We ran PET-OMat-S (machine-learned potential) on Ir₆Hf₃In₂Mg (Immm, orthorhombic) and found that its bulk modulus K is 191 GPa.
When ordered SnGe₁.₅Si₀.₅N₄ (R3m, rhombohedral) (+0.75% uniaxial deformation along [0001]) is calculated with DFT (r2SCAN), the frequency of the lowest Γ-point optical mode (negative values denote imaginary frequencies) is 120.3 1/cm, the mean phonon thermal conductivity κ_ph at a temperature of 300 K is 12.21 W m⁻¹ K⁻¹, the phonon thermal conductivity perpendicular to the c-axis at 300 K is 12.57 W m⁻¹ K⁻¹, the c-axis component of the lattice thermal conductivity tensor at 300 K is 11.49 W m⁻¹ K⁻¹ and the average κ_L at 300 K (isotopically pure) is 12.49 W m⁻¹ K⁻¹.